DFT results

- elementary step SiCl2CH3* → CH3* + SiCl2* over (Ni,Si)-terminated NiSi(010) indexed with b < a < c: harmonic transition-state theory on rev-vdW-DF2 (remark: this method missed its lab check on barriers) log10 of the forward rate coefficient in s⁻¹ at 200 °C 2.0, log10 of the forward rate coefficient in s⁻¹ at 300 °C 3.9, log10 of the forward rate coefficient in s⁻¹ at 400 °C 5.2, log10 of the reverse reaction rate per site in s⁻¹ at unit coverages and 300 °C -0.4
- amorphous mixed oxide of indium, gallium and zinc in the atomic proportions 2:1:2, In atom (bonded to 5 O at 2.08 to 2.19 Å), defect-free quenched configuration #6: HSE06 on r2SCAN geometries (remark: such values missed their lab check, which had only other elements; a learned potential made the glass) indium-115 quadrupolar coupling C_Q -57 MHz
- boron arsenide (F-43m, cubic), under (110)[1-10] shear, all other stress components relaxed: r²SCAN (remark: this method missed its lab check; another distortion may set in much earlier) theoretical strength in shear τ_th (first local maximum of the Cauchy stress) 25.6 GPa, ratio of ideal shear strength to shear modulus 0.231
- CaAu2 (Imma): RPBE (remark: not checked against measurements) λ 0.387, transport electron-phonon coupling constant λ_tr along a 0.356, transport e-ph coupling strength in the b direction, λ_tr,b 0.409, λ_tr,c 0.368, ω_ln (log-averaged phonon frequency) 5.50 meV
- B on Si's site with added H near the interface of pseudomorphic Si0.75Ge0.25 on Si(001), at a depth of 7.6 Å in the Si0.75Ge0.25 from interface 1: HSE06 (remark: one site in one model; a metastable level; the passivant doesn't stay bonded at the defect; this method missed its lab check) E_t − E_v (-1/-2), Si0.75Ge0.25 0.41 eV
- NiF2 (110), reaction Ni* + 2 F* + 2 Si(CH3)3(OCH3)(g) → Ni vacancy + Ni(OCH3)2(g) + 2 SiF(CH3)3(g) at a top Ni atom (originally bonded to 5 F), lateral cell area of 1.20 nm²: RPBE//r2SCAN+rVV10 (remark: r2SCAN+rVV10 missed its lab check on which materials etch) overall reaction energy per atom removed 1.63 eV
- 4H-silicon carbide, complex formed by a magnesium dopant on a silicon site and a scandium dopant on a silicon site, lowest-energy structure taken separately for each charge: HSE06 (remark: the spin is unsure; not checked against measurements) charge-state transition level (1-/0) referenced to the VBM 0.68 eV, pressure coefficient of the (0/-1) transition level relative to the valence band maximum -1 meV/GPa, pressure dependence of the (0/-1) level depth below E_C, d(E_C − E_T)/dP 4 meV/GPa
- Mg/W(110), single adatom at a close-packed step: r2SCAN+rVV10 (remark: this method missed its lab check on metal adatoms; the slab's magnetism may be an artefact) step-foot adsorption energy, E_ads = E(slab+atom) − E(slab) − E(atom) -2.991 eV
- hydroxylated α-Al2O3 (0001) facet with bridge-bonded OH at a surface concentration of 15.3/nm², surface O atom (bonded to 2 Al, and to Al of the adsorbate; level with the adsorbate-free surface's top heavy atom; one of 2 alike) beside the adsorbed product of the step (O)2AlMe* + H2O → (O)2Al(OH)* + CH4 (earlier: AlMe3 monomer binds at O-H and loses Me as CH4, then the grafted group loses Me as CH4 to another O-H), coverage 0.73 × 10¹⁴ cm⁻²: PBEsol ΔSCF on r2SCAN+rVV10 geometries (remark: its lab check passed, but had no case like this; the product may have lower forms) O 1s BE (vs. E_vac of the adsorbate-free surface, one-point calibration to experiment) 534.30 eV, O 1s binding energy shift relative to the substrate peak -0.04 eV
- β-Si3N4(10-10) with NH2 and NH coverages of 4.5 and 4.5 nm⁻², etch step (*N)3SiF + HF(g) → (*N)2SiF2 + *NH (HF breaking the Si-N back bond), periodic slab with a lateral area of 1.32 nm²: transition-state theory on HSE06-D3(BJ)//r2SCAN+rVV10 (remark: r2SCAN+rVV10 missed its lab check on barriers; a higher saddle may lie on the way) log₁₀[r(1 Torr, 250 °C)/s⁻¹] for reaction from the gas phase (r per free site) -7.8, log₁₀[r(1 Torr, 600 °C)/s⁻¹] for reaction from the gas phase (r per free site) -3.7, log10(k/s⁻¹) for barrier crossing from the adsorbed state at 25 °C -20.5, log10(k/s⁻¹) for barrier crossing from the adsorbed state at 250 °C -6.3, log10(k/s⁻¹) for barrier crossing from the adsorbed state at 600 °C 1.2
- zinc-blende GeSi (F-43m), Ir on Si's site, ordered model, charge +1: HSE06 (remark: from a small supercell, whose images affect the defect strongly) direction-independent on-site spring constant k of iridium 16.9 eV/Å²
- O vacancy with added 2 H near the interface of SiO2 on relaxed Si0.5Ge0.5(001), distance from interface 1 into the amorphous SiO2: 0.0 Å: TASK (remark: one site in one model; one charge is only metastable; the passivant doesn't stay bonded at the defect; the same calculation in HSE06 missed its lab check) E_t − E_v (+2/+1), Si0.5Ge0.5 -0.50 eV, E_t − E_v (+2/0), Si0.5Ge0.5 -2.24 eV, E_t − E_v (+1/0), Si0.5Ge0.5 -3.98 eV